Calculated properties

At the RPBE//r²SCAN+rVV10 level, the reaction OH(surface) + 1/2 F2(g) → F(surface) + 1/2 O2(g) + 1/2 H2(g) on rearranged variant of OH/a-Al2O3 after 0.9 F-for-OH substitutions per nm² (surface unit cell of 1.11 nm²) (remark: not checked against measurements; one patch of a glass that a learned potential made) shows a mean reaction energy between zero coverage and this coverage of -0.98 eV.
According to optB88-vdW//rev-vdW-DF2, the dissociation of adsorbed CH2CCH into adsorbed CH2CC and H on Mo(111) (remark: not checked against measurements) has a ΔEr (each adsorbed species calculated separately) of -0.36 eV.
At the ωB97M-V/SMD//B3LYP-D4 level, the HF-assisted Si(NH2)2(OH)-NHSiH3 + H2O reaction (aqueous Si–N cleavage, silicon nitride cluster model) (associative pathway, 3 additional explicit waters, etchant concentration 1 mol/L) (remark: this method missed its lab check; probably overstates the barrier, as another protonated group would leave first; ωB97M-V's Si-N barriers are far below those from measured etch rates) shows a gas-phase electronic term ΔE‡_gas of the Gibbs energy of activation at 25 °C of 44.1 kJ/mol, a solvation part of ΔG_act (continuum model, T = 25 °C) of 20.7 kJ/mol, a zero-point component ΔE_ZPE of the Gibbs activation energy at 25 °C of -12.0 kJ/mol, a thermal enthalpy correction to ΔG‡ (excluding ZPE) at 25 °C of -3.9 kJ/mol and an entropic component of the activation free energy (−TΔS, 25 °C) of 9.0 kJ/mol.
According to DD-PBE0 on HSE06 geometries, F on O's site next to a vacancy of O in HfZrO4 in Pc (polar orthorhombic phase, Hf and Zr in alternate (001) planes, charge 0, spin 1/2, on the O site with 2 Hf and 1 Zr at a mean 2.11 Å and the O site with 2 Hf and 2 Zr at a mean 2.19 Å, about C1 symmetry, nucleus: O with 2 Hf at 2.03 to 2.13 Å and 1 Zr at 2.17 Å, 5.0 Å from the atom with the most spin) has a ¹⁷O isotropic hyperfine coupling constant of -4.31 MHz, a uniaxial hyperfine constant b of the oxygen-17 nucleus (A∥ = a + 2b) of -0.90 MHz, a CQ(¹⁷O) of 1.56 MHz and a site spin magnetisation (Voronoi-cell integration) of 0.007 electrons.
At the HSE06 on r²SCAN geometries level, a Ga atom (bonded to 4 O; to 5 O without the defect; 2.72 Å from the defect) at an O vacancy (charge 0; the missing O was bonded to 1 In and 3 Ga; nearest metals In at 1.5 Å, Ga at 1.6 Å, Ga at 2.7 Å, Ga at 2.7 Å and Ga at 3.1 Å) in In-Ga-O in the amorphous phase (In:Ga at. ratio 1:1) (remark: such values missed their lab check; a learned potential made the glass; includes a lasting rearrangement of the glass; the sign means little, as η is near 1) shows a ⁷¹Ga NMR quadrupolar coupling parameter C_Q of 15.7 MHz.
According to r²SCAN+rVV10//PBE0-D3(BJ), the gas-phase reaction BH2Br → BH2 + Br (remark: not checked against measurements) has a reaction enthalpy at 298 K of 439.0 kJ/mol.
According to scalar-relativistic ωB97M-V, the isolated neutral B–Au diatomic system (lowest electronic state found, head-on collision, vs. center-of-mass energy) (remark: not checked against measurements) has a r_min(E = 1 eV) of 1.443 Å, a r_min(E = 3 eV) of 1.379 Å, a r_min(E = 10 eV) of 1.243 Å, a r_min(E = 30 eV) of 1.062 Å, a r_min(E = 100 eV) of 0.839 Å and a r_min(E = 300 eV) of 0.635 Å.
According to r²SCAN+rVV10, the structure obtained from a monolayer of MoS2 by exchanging 5.7 S/nm² for 2 O apiece (surface unit cell of 1.40 nm²) (remark: a rebuilt layer, which a real surface needn't reach; from a provisional projection) has an ICOHP(O-Mo), mean for added O bonded to 3 Mo of -3.76 eV and an avg. O-Mo bond order from ICOBI, added O on 3 Mo of 0.57.
At the r²SCAN-D4//ωB97X-D3(BJ) level, the gas-phase ion-pair formation e⁻ + Fe(CO)3(N2) → Fe(CO)3⁻ + N2⁺ + e⁻ (remark: not checked against measurements; a ground state's spin is unsure) shows a 0 K thermochemical limit for the reaction of 14.51 eV.
At the r²SCAN with semicore states level, an O atom (bonded to 2 In and 2 Ga at 1.87 to 2.48 Å) in amorphous In-Ga-Zn oxide (In:Ga:Zn = 1:2:1) (defect-free, quenched sample 4) (remark: such values missed their lab check; a learned potential made the glass) shows a C_Q(¹⁷O) of 3.00 MHz.
At the harmonic transition-state theory on optB88-vdW//rev-vdW-DF2 level, the reaction TiI4* + SiH3* → TiI3* + SiH3I* on Si/Ti-terminated C54-TiSi2(131) (axes a < b < c) (remark: the same calculation in rev-vdW-DF2 missed its lab check on barriers; the saddle has no imaginary mode on a rigid slab) shows a log₁₀(k1/s⁻¹), forward step, per site with θ = 1 for each adsorbed reactant, T = 200 °C of 0.0, a log₁₀(k1/s⁻¹), forward step, per site with θ = 1 for each adsorbed reactant, T = 300 °C of 2.3, a log₁₀(k1/s⁻¹), forward step, per site with θ = 1 for each adsorbed reactant, T = 400 °C of 3.9 and a log10 kb (s⁻¹ per site, unit coverages) at 300 °C of 5.7.
At the r²SCAN+rVV10//rev-vdW-DF2 level, CH adsorbed on Ru/Si-terminated CsCl-type RuSi(110) (0.97 nm² surface supercell) (remark: not checked against measurements) shows an average formation energy per adsorbate with respect to CH4 and H2 gases, 12.3 adsorbates/nm² of 1.87 eV.
According to transition-state theory on r²SCAN+rVV10, a single Ru adatom on Cu(111) with Mg in a quarter of its top layer (remark: not checked against measurements; functionals disagree on its spin; the added element's arrangement is assumed; the prefactor is assumed, and may be tenfold off) has a Γex per path for adatom exchange with a surface atom at 25 °C of 0.0049 s⁻¹, a Γex per path for adatom exchange with a surface atom at 100 °C of 4.7 s⁻¹, a Γex per path for adatom exchange with a surface atom at 250 °C of 12000 s⁻¹ and a Γex per path for adatom exchange with a surface atom at 400 °C of 890000 s⁻¹.
According to harmonic transition-state theory on rev-vdW-DF2, the reaction SiCl* → Cl* + Si* on W(110) (remark: this method missed its lab check on barriers; the saddle is mainly another motion than the bond's breaking) has a 200 °C forward rate constant, log10(k/s⁻¹) of 7.9, a 300 °C forward rate constant, log10(k/s⁻¹) of 8.7, a 400 °C forward rate constant, log10(k/s⁻¹) of 9.2 and a log10 kb (s⁻¹ per site, unit coverages) at 300 °C of 3.1.
At the CCSD(T)//PBE0-D3(BJ) level, the gas-phase reaction SbMe2(SMe) → SbMe2 + SMe (remark: not checked against measurements) shows a ΔH_diss(298 K) of the bond of 246.5 kJ/mol.
At the scalar-relativistic r²SCAN level, the isolated neutral As–I diatomic system (lowest-lying state found, measured from the free-atom dissociation limit) (remark: not checked against measurements) shows an interaction potential at an internuclear distance of 2.2 Å of -1.784 eV and an interaction potential at an internuclear distance of 2.4 Å of -2.463 eV.
According to HSE, interstitial phosphorus (P_i) in hexagonal molybdenum(IV) telluride (remark: a lower state may be missing; not converged with the cell's size; this method missed its lab check) has a trap level Et − Ev (0/+) of 0.91 eV and a trap depth Ec − Et (0/+) of 0.30 eV.
At the optB88-vdW//rev-vdW-DF2 level, the dissociation of adsorbed CH3N(C)CH2CH2N(CH2)CH3 into adsorbed CH3N(C)CH2CH2N(CH)CH3 and H on the Al/Co-terminated CoAl(110) surface (remark: not checked against measurements) shows a ΔEr (each adsorbed species calculated separately) of -0.35 eV.
At the HSE06 + transition-state theory with r²SCAN prefactors level, the V_O-2H complex in a-GaZnO with Ga:Zn = 2:1 (avg. over sites) (remark: a learned potential made the glass; not checked against measurements) shows a log₁₀(k/s⁻¹), 2 M–H → M–H + hydroxyl via the lowest barrier, charge state 0, 100 °C of -9.1, a log₁₀(k/s⁻¹), 2 M–H → M–H + hydroxyl via the lowest barrier, charge state 0, 250 °C of -2.6 and a log₁₀(k/s⁻¹), 2 M–H → M–H + hydroxyl via the lowest barrier, charge state 0, 400 °C of 1.0.
At the PBEsol with a finer k-mesh on r²SCAN+rVV10 geometries level, a capacitor at V = 0 (film: wurtzite Ga0.67Sc0.33N (0001), both electrodes: TiN (111) with Ti termination) (8 cation layers thick, ordered alloy with zigzag minority-cation chains, rock-salt TiN strained to match the film, single domain) (remark: the same calculation in r2SCAN+rVV10 missed its lab check; an interface reacted; includes any change in the interface's bonding) shows a Φn(P away from electrode) − Φn(P toward electrode) of 0.67 eV.
At the HSE06 ΔSCF on r²SCAN geometries level, a lithium substitutional on hafnium (Li_Hf) in monoclinic hafnium dioxide in #14 (charge -1, atom: O with 1 O at 1.49 Å, 1 Li at 2.09 Å and 1 Hf at 2.15 Å, 2.1 Å from the defect) (remark: such values missed their lab check) shows an O 1s BE shift referenced to the same crystallographic site in the pristine host of 1.67 eV and an O 1s binding energy minus its site-averaged value in the defect-free lattice of 1.42 eV.
According to r²SCAN+rVV10, a free-standing (100) film of 6 cation layers cut from polar orthorhombic (Pca21) HfO2 (polar axis c, 1×2 cell, bare, doped with 1 Si for Hf per 51 Å² cell, dopants in the second cation layer) (remark: not checked against measurements; the doped film is only metastable) has an effective coordination number averaged over Si sites of 4.0, an average nearest-neighbor bond length of Si of 1.661 Å, an avg. Si partial charge (Bader) of 3.21 e and an average change in bond vectors far from the dopants of 0.08 Å.
According to transition-state theory with Eckart tunneling on r²SCAN-D4//ωB97X-D3(BJ), PtCl2(CO)2 + CH3 → PtCl(CO)2 + CH3Cl (abstraction, gas phase) (remark: not checked against measurements; strong spin-orbit coupling is left out) has a base-10 logarithm of the limiting high-pressure rate constant k∞ in cm³ molecule⁻¹ s⁻¹ at 100 °C of -18.8, a base-10 logarithm of the limiting high-pressure rate constant k∞ in cm³ molecule⁻¹ s⁻¹ at 200 °C of -17.3, a base-10 logarithm of the limiting high-pressure rate constant k∞ in cm³ molecule⁻¹ s⁻¹ at 300 °C of -16.4 and a base-10 logarithm of the limiting high-pressure rate constant k∞ in cm³ molecule⁻¹ s⁻¹ at 400 °C of -15.7.
According to r²SCAN+rVV10, the SnS2 (top)/GaS (bottom) bilayer with antiparallel alignment and AbbA CbA stacking (stacking sequence read from the bottom up, capital letters denote anions, lattice-matched by strain) (remark: not checked against measurements) has a stacking energy relative to AbbA BaC of 1.13 meV per unit cell, a perpendicular distance between facing atomic planes of neighbouring layers of 3.127 Å, a dipole potential step (upper vacuum relative to lower vacuum) of -15.4 mV, an in-plane rigid-layer mode frequency of 17.0 cm-1, a rigid-layer breathing mode frequency of 30.1 cm-1 and a transferred electron density Δn (bottom layer → top layer) of 0.64 ×10¹² cm⁻².
At the rev-vdW-DF2 level, Rh_3 cluster on β-Si3N4(10-10) with 4.5 NH2 and 4.5 NH groups per nm² (lowest-energy geometry found, no chemical reaction with the support) (remark: the same calculation in r2SCAN+rVV10 missed its lab check; may include a change of the surface itself; the flat form isn't level) shows a ΔE per atom relative to bulk metal of 2.82 eV and an Eb = (E_slab + n E_atom − E_cluster/slab)/n of 3.29 eV.
According to DD-r²SCAN, a rhodium substitutional on gallium (Rh_Ga) in indium gallium zinc oxide (InGaZnO4) in #10 (ordered cation arrangement, net magnetization 0 μB (q = +2), 1 μB (q = +1)) (remark: a lower electronic state was found; such values missed their lab check) has a vertical emission energy for radiative electron capture at charge state +2 of 1.81 eV and an optical ionization energy (vertical) for hole detrapping from charge +2 of 2.27 eV.
According to LC-ωPBE-D3(BJ)/SMD//B3LYP-D4, the aqueous oxidation of the Si-Si bond of SiH3-SiH3 (a cluster model of silicon) by H2O2 with NH3 (multi-step oxidation pathway, 3 extra explicit waters, 1 mol L⁻¹ pre-associated etchant) (remark: this method missed its lab check) has an effective activation Gibbs energy at 25 °C (maximum rise above the lowest preceding minimum, reactants included) of 108.8 kJ/mol and a log10 of the reaction rate per bond in 1/s from the Eyring equation at 25 °C with the preassociated etchant complex at 1 M of -6.3.
According to transition-state theory on r²SCAN+rVV10, HfI4 adsorbed on a full inhibitor layer of acetic acid (bound by AcOH → C2H3O2* + ½ H2; 7.6 per nm²), less one molecule per cell, on pristine Ru(0001) (1.57 nm² periodic slab, gas held at 10 Pa) (remark: not checked against measurements; with estimated vibrations) has a log10 of the equilibrium fractional coverage by the intact molecule at 250 °C, ignoring reactions of -10.5.
At the r²SCAN-D4//rev-vdW-DF2 level, the sublimation Al2(C2H7N2)2(Me)4(s) → Al2(C2H7N2)2(Me)4(g) (C2H7N2 has SMILES CN(C)[NH-]) (molecular solid of P-1 symmetry, primitive cell containing 1 formula unit, packing assumed from the corresponding gallium compound) (remark: the same calculation in rev-vdW-DF2 missed its lab check on differences between like compounds) shows an electronic sublimation energy (no vibrational corrections) of 97.9 kJ/mol, a molar sublimation enthalpy Δ_subH_m(298 K) of 92.1 kJ/mol and a D4 dispersion contribution to the static sublimation energy of 56.7 kJ/mol.
At the HSE level, the interstitial O2 molecule in Ga2O3 (amorphous) (at a void-edge site hosting molecular O2 (S = 1) at q = 0, neither O coordinated to a metal) (remark: a learned potential made the glass; not checked against measurements, and a related check on crystals missed; one site in one model) shows a correlation energy U including structural relaxation of -1.51 eV.
At the binary-encounter-Bethe (BEB) theory on Hartree-Fock orbitals with an ωB97M-V threshold level, gaseous BMe3(NCMe) (name: (acetonitrile)trimethylboron) (remark: not checked against measurements) shows a maximum total ionisation cross section by electron impact of 17.9 Å² and an electron energy at which the ionization cross section peaks of 72 eV.
At the r²SCAN-D4//ωB97X-D3(BJ) level, dissociative ionization of gaseous SiCl3(OSiH3) into SiCl2(OSiH3) + Cl⁺ + 2 e⁻ by electron impact (remark: not checked against measurements) shows a 0 K thermochemical limit for the reaction of 17.71 eV.